DFT results

a CaMgF₄(001) slab (space group C2/c) (7.8 Å film) was studied in HISS, where its VBM depth below vacuum equals 9.91 eV. a BaTeSe₂(001) slab (space group C2/c) (14.4 Å film) was studied in DFT-PBEsol, where its VBM depth below vacuum equals 4.84 eV. The (11-20) surface of SrCaNI (space group R-3m) (7.7 Å film) was studied in PBEsol+D3(BJ), where its VBM depth below vacuum equals 3.18 eV. Within DFT-PBEsol, the (001) facet of Sc₂Te₃ (scandium sesquitelluride) (space group Fddd) (6.1 Å film) is found to have a VBM depth below vacuum of 4.75 eV. The (110) facet of alpha-sodium trioxovanadate(V) (13.8 Å film) was studied in r2SCAN+D3(BJ), where its VBM depth below vacuum equals 7.22 eV. a Li₂MnTeO₆(100) slab (space group C2) (4.7 Å film) was studied in DFT-PBEsol, where its VBM depth below vacuum equals 5.08 eV. Within r2SCAN+rVV10, the (010) surface of CuMnBiSe3 (space group P21/m) (7.9 Å film) (remark: not the ground state) is found to have a VBM depth below vacuum of 5.24 eV. a LuBiO₃(112̄0) slab (space group R3c) (11.8 Å film) was studied in r2SCAN+D4, where its VBM depth below vacuum equals 5.86 eV.